Simulation summary

## Cu2TeCl [P4mm]
r²SCAN+rVV10 results
theoretical electronic band gap: 0.0 eV

## SrAuGa [Imm2, no. 44]
r2SCAN results
theoretical electronic band gap: 0.0 eV